[PBE0+SOC] BaWS4 (space group I41/a): lowest optical phonon at the zone centre (negative if imaginary) = 10.13 cm⁻¹
[PBEsol] MgCdInBi (space group Pmmm), under uniaxial strain of -2.4% in the [001] direction, other dimensions fixed (remark: without LO-TO splitting): top optical phonon = 182 cm-1
[HSE06] c-Zr3N4: calculated band gap = 1.6 eV; vs experiment: band gap = 1.6 eV (cubic Th3P4 type, direct; spectroscopy combined with theory, soft X-ray spectroscopy)
[PBEsol] Rb2NaLiS2 (space group P-4m2): lattice constant a = 4.536 Å, lattice constant c = 7.349 Å, density = 2.910 g/cm³, mean distance to the nearest neighbour = 2.914 Å
[HSE06+BSE] SrPbLaTaO6 (space group Cm) (remark: doubtful): binding energy of the lowest direct exciton = 0.521 eV, energy of the lowest bright exciton = 4.107 eV, refractive index at 589 nm with excitons = 2.379
[HSEsol] spinel TiS2: lowest optical phonon at the zone centre (negative if imaginary) = -79.61 cm⁻¹
[r²SCAN] MgZn3S2Se2 (space group P3m1), lattice parameters set to CdZn3S2Se2 values: mean distance to the nearest neighbour = 2.410 Å, mean distance from the Mg site to its 4 nearest neighbours = 2.491 Å
[PBEsol+U] ZnHfO3 (space group R-3): calculated band gap = 4.1 eV
[BEEF-vdW] Sr2CaPbTe4 (space group P2/m): energy of formation = -1.4 eV/atom
[LDA] Mg2CdZnTe4 (space group I-4): volume = 32 Å³/atom
[LDA] MgSbSe2I (space group C2/m): energy of formation = -0.8 eV/atom
[HSE06] NiCu (space group Pm-3m): energy of formation = 0.2 eV/atom
[r²SCAN] ScCu2Sn3 (space group P6/mmm), on the lattice of ScCu2Al3: mean distance to the nearest neighbour = 2.581 Å, mean distance from the Sn site to its 8 nearest neighbours = 2.548 Å
[PBEsol] Mg2SnPbS2Se2 (space group Cm), -1% uniaxial deformation along [001]: lowest optical phonon at the zone centre (negative if imaginary) = 54.92 cm⁻¹
[PBEsol] MgScCu (space group Cmcm): density of states within about 0.2 eV of the Fermi level = 0.743 states/eV per atom, shear modulus (Hill average) = 26.63 GPa, Young's modulus (Hill average) = 71.31 GPa, Drude plasma energy (mean over directions) = 4.563 eV, Drude plasma energy (in the basal plane) = 4.217 eV, Drude plasma energy (along c) = 5.186 eV
[PBEsol+DMFT] V3S3SeTe2 (space group Cm): calculated band gap = 0.0 eV